Computed values

CoPSe in P2₁/c, No. 14, holes by HSE06 with spin–orbit coupling -> Seebeck coefficient α for a doping density of 1e+18/cm³ at 300 K 426 μV K⁻¹, Seebeck coefficient α for a doping density of 1e+19/cm³ at 300 K 233 μV K⁻¹, Seebeck coefficient α for a doping density of 1e+20/cm³ at 300 K 79 μV K⁻¹, Seebeck coefficient α for a doping density of 1e+21/cm³ at 300 K 18 μV K⁻¹